Calculated properties

H2 adsorbed on a full inhibitor layer of butylphosphonic acid (bound by BuPO3H2 + OH* → PC4H10O3* + H2O; 3.4 per nm²) on amorphous SiO2 with 4.1 OH per nm² (1.45 nm² cell, gas at 10 Pa) was studied in transition-state theory on HSE06-D3(BJ)//r²SCAN+rVV10 (remark: r2SCAN+rVV10 missed its lab check on layers' densities and losses; one patch of a glass that a learned potential made; the slab has a lower form), where its log10 of the equilibrium site occupancy (fraction of sites) by the intact molecule at 250 °C, neglecting reactions equals -7.7.